Computed values

compound; space group; system; functional; remark; result
NiAl; Pm-3m; unsupported 1.82-nm-thick nanosheet with (110) faces, made, slab of 9 atomic layers, ordered H adlayer (8.6 atoms/nm²) on the top surface, 300 K, transport along [1-10]; DFT-r2SCAN; not checked against measurements; "ballistic conductance divided by width (G_b/W) 16.8 G₀/nm; ballistic conductance per unit cross-sectional area 0.714 ×10¹⁵ S/m²; ballistic conductance per unit area relative to bulk 0.694; CRTA conductivity divided by the bulk value at identical τ 0.551; ballistic conductance relative to the clean film along the same crystal direction 0.797"
RhAl; Pm-3m; unsupported 1.47-nm-thick nanosheet with (110) faces, made, thickness 7 ML, temperature 300 K, current direction [001]; DFT-r2SCAN; not checked against measurements; "Sharvin conductance per unit width with E_F shifted by -0.2 eV 10.4 G₀/nm; Sharvin conductance per unit width with E_F shifted by -0.1 eV 10.8 G₀/nm; Sharvin conductance per unit width with E_F shifted by +0.1 eV 11.0 G₀/nm; Sharvin conductance per unit width with E_F shifted by +0.2 eV 10.9 G₀/nm"
Ru; P6₃/mmc; unsupported 1.76-nm-thick nanosheet with (11-20) faces, made, thickness 13 ML, temperature 300 K, current direction [0001]; PBEsol on rescaled r2SCAN geometries; "not checked against measurements; functionals differ widely on its moments"; "Sharvin conductance per unit width with E_F shifted by -0.2 eV 27.5 G₀/nm; Sharvin conductance per unit width with E_F shifted by -0.1 eV 25.8 G₀/nm; Sharvin conductance per unit width with E_F shifted by +0.1 eV 25.1 G₀/nm; Sharvin conductance per unit width with E_F shifted by +0.2 eV 26.5 G₀/nm"
RuAl; Pm-3m; unsupported 0.78-nm-thick nanosheet with (111) faces, made, 9-atomic-layer slab, Al termination on both surfaces, ordered Cl overlayer adsorbed on the upper one at a coverage of 6.5 atoms/nm², 300 K, current ∥ [1-21]; RPBE on rescaled r2SCAN geometries; not checked against measurements; "Sharvin conductance per unit width with E_F shifted by -0.2 eV 5.99 G₀/nm; Sharvin conductance per unit width with E_F shifted by -0.1 eV 5.19 G₀/nm; Sharvin conductance per unit width with E_F shifted by +0.1 eV 5.84 G₀/nm; Sharvin conductance per unit width with E_F shifted by +0.2 eV 6.09 G₀/nm"
Ir; Fm-3m; unsupported 0.19-nm-thick nanosheet with (100) faces, made, thickness 1 ML, temperature 300 K, current direction [001]; RPBE on rescaled r2SCAN geometries; "not checked against measurements; the relaxation wasn't fully converged; functionals differ widely on its moments"; "ballistic conductance divided by width (G_b/W) 7.60 G₀/nm; ballistic conductance per unit cross-sectional area 3.03 ×10¹⁵ S/m²; ballistic conductance per unit area relative to bulk 1.51; CRTA conductivity divided by the bulk value at identical τ 1.51; ratio of majority-spin to total ballistic conductance 38 %"
CuAl2; I4/mcm; free-standing 0.99 nm thick (110) film, 9 atomic layers, both faces Al-terminated and cut 1.35 Å above the next Al layer, with 4.9 N atoms/nm² adsorbed in an ordered layer on the top face, 300 K, current along [1-1-1]; RPBE on rescaled r2SCAN geometries; not checked against measurements; "ballistic conductance divided by width (G_b/W) 6.91 G₀/nm; ballistic conductance per unit cross-sectional area 0.531 ×10¹⁵ S/m²; ballistic conductance per unit area relative to bulk 0.547; CRTA conductivity divided by the bulk value at identical τ 0.344; ballistic conductance relative to the clean film along the same crystal direction 0.550"
TiN; Fm-3m; free-standing 0.64 nm thick (100) film, 3 atomic layers, with 5.6 H atoms/nm² adsorbed in an ordered layer on the top face, 300 K, current along [011]; DFT-r2SCAN; "not checked against measurements; the adsorbed layer is unstable against desorbing as molecules"; "ballistic conductance divided by width (G_b/W) 7.63 G₀/nm; ballistic conductance per unit cross-sectional area 0.931 ×10¹⁵ S/m²; ballistic conductance per unit area relative to bulk 0.741; CRTA conductivity divided by the bulk value at identical τ 0.674; ballistic conductance relative to the clean film along the same crystal direction 0.790"
CoSi; P2₁3; unsupported 0.88-nm-thick nanosheet with (100) faces, made, at 300 K, transport along the better-conducting in-plane <100> axis, 16 atomic layers thick, two Co/Si surfaces each cut 0.87 Å above the adjacent Co/Si layer; RPBE on rescaled r2SCAN geometries; "not checked against measurements; functionals differ widely on its moments"; "ballistic conductance divided by width (G_b/W) 4.08 G₀/nm; ballistic conductance per unit cross-sectional area 0.355 ×10¹⁵ S/m²; ballistic conductance per unit area relative to bulk 4.71; CRTA conductivity divided by the bulk value at identical τ 3.78; proportion of the ballistic conductance G_bal in the spin channel with the higher transmission 58 %"
Ta; Im-3m; unsupported 3.04-nm-thick nanosheet with (110) faces, made, thickness 13 ML, temperature 300 K, current direction [1-1-1]; DFT-r2SCAN; "not checked against measurements; a lower magnetic state may have been missed"; "ballistic conductance divided by width (G_b/W) 53.5 G₀/nm; ballistic conductance per unit cross-sectional area 1.36 ×10¹⁵ S/m²; ballistic conductance per unit area relative to bulk 0.799; CRTA conductivity divided by the bulk value at identical τ 0.667"
Mo; Im-3m; free-standing 0.67 nm thick (110) film, 3 atomic layers, with 7.1 N atoms/nm² adsorbed in an ordered layer on the top face, 300 K, current along [001]; DFT-r2SCAN; not checked against measurements; "ballistic conductance divided by width (G_b/W) 7.83 G₀/nm; ballistic conductance per unit cross-sectional area 0.907 ×10¹⁵ S/m²; ballistic conductance per unit area relative to bulk 0.736; CRTA conductivity divided by the bulk value at identical τ 0.528; ballistic conductance relative to the clean film along the same crystal direction 0.611"
MoP; P-6m2; unsupported 1.75-nm-thick nanosheet with (0001) faces, made, 11-atomic-layer slab, Mo termination on both surfaces, ordered H overlayer adsorbed on the upper one at a coverage of 5.5 atoms/nm², 300 K, current ∥ [11-20]; PBEsol on rescaled r2SCAN geometries; not checked against measurements; "Sharvin conductance per unit width with E_F shifted by -0.2 eV 13.0 G₀/nm; Sharvin conductance per unit width with E_F shifted by -0.1 eV 12.1 G₀/nm; Sharvin conductance per unit width with E_F shifted by +0.1 eV 11.7 G₀/nm; Sharvin conductance per unit width with E_F shifted by +0.2 eV 12.0 G₀/nm"
RuSi; Pm-3m; free-standing 0.41 nm thick (110) film, 2 atomic layers, 300 K, current along [001]; DFT-r2SCAN; not checked against measurements; "Sharvin conductance per unit width with E_F shifted by -0.2 eV 5.17 G₀/nm; Sharvin conductance per unit width with E_F shifted by -0.1 eV 5.03 G₀/nm; Sharvin conductance per unit width with E_F shifted by +0.1 eV 5.14 G₀/nm; Sharvin conductance per unit width with E_F shifted by +0.2 eV 5.05 G₀/nm"
Os; P63/mmc; free-standing 0.69 nm thick (11-20) film, 5 atomic layers, 300 K, current along [0001]; PBEsol + non-self-consistent spin-orbit coupling on rescaled r2SCAN geometries; not checked against measurements; "ballistic conductance divided by width (G_b/W) 9.60 G₀/nm; ballistic conductance per unit cross-sectional area 1.09 ×10¹⁵ S/m²; ballistic conductance per unit area relative to bulk 0.782; CRTA conductivity divided by the bulk value at identical τ 0.343"
MoSi₂; I4/mmm; unsupported 0.78-nm-thick nanosheet with (001) faces, made, 6-atomic-layer slab, both surfaces Si-terminated, unrelaxed spacing of 1.29 Å to the subsurface Mo layer, ordered N adlayer (9.7 atoms/nm²) on the top surface, T = 300 K, transport along [110]; RPBE on rescaled r2SCAN geometries; not checked against measurements; "ballistic conductance divided by width (G_b/W) 6.14 G₀/nm; ballistic conductance per unit cross-sectional area 0.603 ×10¹⁵ S/m²; ballistic conductance per unit area relative to bulk 5.21; CRTA conductivity divided by the bulk value at identical τ 3.43"
CoAl; Pm-3m; unsupported 2.4-nm-thick nanosheet with (110) faces, made, thickness 12 ML, temperature 300 K, current direction [001]; RPBE on rescaled PBEsol geometries; not checked against measurements; "Sharvin conductance per unit width with E_F shifted by -0.2 eV 17.3 G₀/nm; Sharvin conductance per unit width with E_F shifted by -0.1 eV 16.4 G₀/nm; Sharvin conductance per unit width with E_F shifted by +0.1 eV 17.8 G₀/nm; Sharvin conductance per unit width with E_F shifted by +0.2 eV 22.1 G₀/nm"
TaN; P-6m2; unsupported 2.16-nm-thick nanosheet with (0001) faces, made, thickness 15 atomic layers, two Ta-terminated surfaces, T = 300 K, I ∥ [1-100]; DFT-r2SCAN; "not checked against measurements; magnetic here, unlike the bulk, perhaps spuriously; functionals differ widely on its moments; another spin state competes"; "Sharvin conductance per unit width with E_F shifted by -0.2 eV 10.4 G₀/nm; Sharvin conductance per unit width with E_F shifted by -0.1 eV 8.49 G₀/nm; Sharvin conductance per unit width with E_F shifted by +0.1 eV 5.89 G₀/nm; Sharvin conductance per unit width with E_F shifted by +0.2 eV 5.32 G₀/nm"